Computed values

Cs2VBr4I2 in I4/mmm / PBEsol+SOC (remark: doubtful: the cells may be in different spin or electronic states, so their differences needn't come from the stated change) / density of states within about 0.2 eV of the Fermi energy 0.810 states/eV per atom
Zr2HgAl in I4/mmm / PBEsol / density of states within about 0.2 eV of the Fermi energy 0.751 states/eV per atom / Fermi velocity averaged over the Fermi surface 4.260 10⁵ m/s / energy per atom referenced to the P4/mmm structure 25.73 meV/atom
Ti2WAl2 in C2/m, pressure: 15 GPa / r2SCAN / density of states within about 0.2 eV of the Fermi energy 0.613 states/eV per atom
Ni3Li in Pmm2 / LDA / density of states within about 0.2 eV of the Fermi energy 1.184 states/eV per atom / Fermi velocity averaged over the Fermi surface 1.953 10⁵ m/s / spin polarization ratio near the Fermi energy -48.09 % / Hill-averaged shear modulus G_H 69.56 GPa / polycrystalline Young's modulus (Hill) 183.8 GPa / maximum local spin moment 0.440 μB
BaRu2SiP in I4mm / r2SCAN / density of states within about 0.2 eV of the Fermi energy 0.409 states/eV per atom / Hill-averaged shear modulus G_H 53.99 GPa / polycrystalline Young's modulus (Hill) 132.7 GPa / second-order elastic constant C11 194.3 GPa / second-order elastic constant C12 84.03 GPa / second-order elastic constant C13 48.72 GPa
ZrAgZn in P-62m, [0001], [1-100] shear strain component = +3.6% / rev-vdW-DF2 / density of states within about 0.2 eV of the Fermi energy 0.802 states/eV per atom
Ca2La2Pd2CuAg in Cm, at 0.5 GPa / MS-B86bl / density of states within about 0.2 eV of the Fermi energy 0.668 states/eV per atom
URhGa5 in P4/mmm, +0.8% uniaxial strain along [100] / PBEsol / density of states within about 0.2 eV of the Fermi energy 0.628 states/eV per atom / energy difference ΔE with respect to the unstrained lattice 0.703 meV/atom / stress along the uniaxial loading direction (positive for tension) 1.585 GPa